At the r²SCAN, against HSE06's band edges level, the O self-interstitial in Zn$_2$GaO$_2$N (space group #36) shows a donor level below the CBM of 0.80 eV, an E$_A$ − E$_V$ of 2.54 eV and a depth of the defect's deepest level from the nearer band edge of 0.80 eV.
According to r²SCAN, against HSE06's band edges, a Sb dopant on a S site in MgBe$_2$S$_3$ (space group #9) has a donor level below the CBM of 2.47 eV, an E$_A$ − E$_V$ of 2.43 eV and a depth of the defect's deepest level from the nearer band edge of 1.69 eV.
At the r²SCAN+rVV10, against HSE06's band edges level, S at an interstitial site in TeSe (space group #1) shows a donor level below the CBM of 0.94 eV, an E$_A$ − E$_V$ of 0.87 eV and a depth of the defect's deepest level from the nearer band edge of 0.15 eV.
According to r²SCAN+rVV10, against HSE06's band edges, Pd on In's site in zinc-blende InP (space group F-43m) has a donor level below the CBM of 1.01 eV, an E$_A$ − E$_V$ of 0.77 eV and a depth of the defect's deepest level from the nearer band edge of 0.65 eV.
According to r²SCAN, against HSE06's band edges, Cl at an interstitial site in ordered Ga$_{0.5}$Al$_{0.5}$As$_{0.5}$P$_{0.5}$ (space group #160) has a donor level below the CBM of 1.08 eV, an E$_A$ − E$_V$ of 1.01 eV and a depth of the defect's deepest level from the nearer band edge of 1.01 eV.
At the r²SCAN, against HSE06's band edges level, Sb on Ti's site in Bi2Ti4O11 (space group C2/c) shows a donor level below the CBM of 0.26 eV, an E$_A$ − E$_V$ of 3.33 eV and a depth of the defect's deepest level from the nearer band edge of 0.26 eV.
At the r²SCAN+rVV10, against HSE06's band edges level, an In dopant on a Cd site in CdBeTe$_2$ (space group #33) shows a donor level below the CBM of 1.08 eV, an E$_A$ − E$_V$ of 1.84 eV and a depth of the defect's deepest level from the nearer band edge of 1.08 eV.
According to r²SCAN, against HSE06's band edges, an Al dopant on a Ti site in Sr$_4$Ti$_3$O$_{10}$ (space group #139) has a donor level below the CBM of 2.87 eV, an E$_A$ − E$_V$ of 0.59 eV, a depth of the defect's deepest level from the nearer band edge of 0.59 eV, a peak emission energy E$_{em}$ of the defect of 1.60 eV and a defect capture barrier E$_b$ (classical) of 0.54 eV.
At the r²SCAN, against HSE06's band edges level, a Se dopant on a vanadium site in Bi$_{24}$V$_2$O$_{41}$ (space group #16) shows a donor level below the CBM of 1.37 eV, an E$_A$ − E$_V$ of 1.43 eV and a depth of the defect's deepest level from the nearer band edge of 1.37 eV.
According to r²SCAN+rVV10, against HSE06's band edges, a Fe dopant on a P site in PNF$_2$ (space group #36) has a donor level below the CBM of 7.04 eV, an E$_A$ − E$_V$ of 3.04 eV, a depth of the defect's deepest level from the nearer band edge of 3.04 eV, a peak emission energy E$_{em}$ of the defect of 3.80 eV and a defect capture barrier E$_b$ (classical) of 4.43 eV.
At the a hydrogen-like model (on r²SCAN's band mass) level, Mg at an interstitial site in verbeekite (palladium diselenide) (remark: a hydrogen-like estimate) shows a donor level below the CBM of 0.01 eV and a depth of the defect's deepest level from the nearer band edge of 0.02 eV.
At the r²SCAN, against HSE06's band edges level, Co on Ga's site in beta-Ga2O3 (space group C2/m) shows a donor level below the CBM of 2.77 eV, an E$_A$ − E$_V$ of 3.20 eV, a depth of the defect's deepest level from the nearer band edge of 1.41 eV, a peak emission energy E$_{em}$ of the defect of 2.12 eV and a defect capture barrier E$_b$ (classical) of 1.75 eV.
According to a hydrogen-like model (on r²SCAN's band mass), interstitial Mg in YSc3O6 (space group P21/m) (remark: a hydrogen-like estimate) has a donor level below the CBM of 0.04 eV and a depth of the defect's deepest level from the nearer band edge of 0.14 eV.
According to r²SCAN, against HSE06's band edges, interstitial Ag in Pb3O4 (space group P42/mbc) has a donor level below the CBM of 0.15 eV, an E$_A$ − E$_V$ of 1.94 eV and a depth of the defect's deepest level from the nearer band edge of 0.15 eV.
At the r²SCAN, against HSE06's band edges level, a vanadium dopant on a Si site in Ag$_2$HgSiSeS$_3$ (space group #8) shows a donor level below the CBM of 0.70 eV, an E$_A$ − E$_V$ of 1.20 eV and a depth of the defect's deepest level from the nearer band edge of 0.64 eV.
At the r²SCAN, against HSE06's band edges level, Ni at an interstitial site in germanium(II) oxide (space group #19) shows a donor level below the CBM of 1.14 eV and a depth of the defect's deepest level from the nearer band edge of 0.50 eV.
According to a hydrogen-like model (on r²SCAN's band mass), interstitial Li in Ba2Si5N8 (space group Pmn21) (remark: a hydrogen-like estimate) has a donor level below the CBM of 0.19 eV and a depth of the defect's deepest level from the nearer band edge of 0.19 eV.
At the r²SCAN, against HSE06's band edges level, C at an interstitial site in ordered ZnSe$_{0.75}$S$_{0.25}$ (space group #160) shows a donor level below the CBM of 1.60 eV, an E$_A$ − E$_V$ of 1.96 eV and a depth of the defect's deepest level from the nearer band edge of 0.88 eV.
At the r²SCAN+rVV10, against HSE06's band edges level, Ni at an interstitial site in Bi$_4$GeSe$_7$ (space group #164) shows a donor level below the CBM of 0.24 eV and a depth of the defect's deepest level from the nearer band edge of 0.24 eV.
At the r²SCAN, against HSE06's band edges level, a Ti dopant on a Ta site in monoclinic lanthanum tantalate shows a donor level below the CBM of 3.81 eV, an E$_A$ − E$_V$ of 1.22 eV and a depth of the defect's deepest level from the nearer band edge of 1.22 eV.
According to r²SCAN, against HSE06's band edges, a Sc dopant on a Hf site in ordered Hf$_{0.875}$Ti$_{0.125}$O$_2$ (space group #2) has a donor level below the CBM of 3.69 eV, a depth of the defect's deepest level from the nearer band edge of 0.88 eV and an E$_A$ − E$_V$ of 0.88 eV.
At the r²SCAN, against HSE06's band edges level, Mn on V's site in tetragonal LaVO4 (space group I41/amd) shows a donor level below the CBM of 2.91 eV, an E$_A$ − E$_V$ of 3.42 eV, a depth of the defect's deepest level from the nearer band edge of 1.67 eV, a peak emission energy E$_{em}$ of the defect of 2.05 eV and a defect capture barrier E$_b$ (classical) of 1.23 eV.
According to a hydrogen-like model (on r²SCAN's band mass), C on O's site in Cd3BeO4 (space group Pmn21) (remark: a hydrogen-like estimate) has a donor level below the CBM of 0.03 eV.
According to r²SCAN, against HSE06's band edges, Tl on Zn's site in Cu2ZnSiTe2S2 (space group C2) has a donor level below the CBM of 1.03 eV, an E$_A$ − E$_V$ of 0.93 eV, a depth of the defect's deepest level from the nearer band edge of 0.85 eV, a peak emission energy E$_{em}$ of the defect of 0.69 eV and a defect capture barrier E$_b$ (classical) of 0.49 eV.